First-principles data

At the r²SCAN level, a Ni$_{3}$Cu electrode on a-ZrO$_{2}$ (remark: a learned potential made the glass; this method failed a lab check: effective work function on HfO₂) shows an effective workfunction Φ$_{eff}$ of 4.291 eV.

According to r²SCAN, ZnO(10$\bar{1}$0) covered by VB has an interfacial energy per unit area (γ$_{int}$) of 2.74 J/m2.

At the r2SCAN with HSE06 band edges level, AlGaAs$_{2}$(110) covered by Ti$_{3}$Cu$_{4}$ (remark: this method failed its lab check) shows an n-type SBH of 0.78 eV and a p-type SBH of 0.96 eV.

According to r2SCAN+rVV10 with HSE06 band edges, NiAl(110) deposited on CdF$_{2}$(111) (fluorite type) has an n-type SBH of 0.18 eV.

At the r2SCAN with HSE06 band edges level, 3C-SiC(110) covered by Ca$_{2}$In (remark: this method failed its lab check) shows an n-type SBH of 0.80 eV and a p-type SBH of 1.42 eV.

At the r2SCAN with HSE06's opening level, an a-SiO$_{2}$/largely crystalline HfO$_{2}$ stack with a dipole layer of 50% La/50% Li oxide (remark: a learned potential made the glass) shows a calculated slab bandgap of 4.952 eV.

According to r2SCAN+rVV10, the ZrB$_{2}$(11$\bar{2}$0)/Cs$_{2}$PtC$_{2}$(10$\bar{1}$0) interface has a shortest film–substrate distance of 2.63 Å and an interface dipole of 3.78 eV.

At the r²SCAN level, MoIr3 on 4H-SiC(000-1) shows an interfacial energy per unit area (γ$_{int}$) of 0.64 J/m2.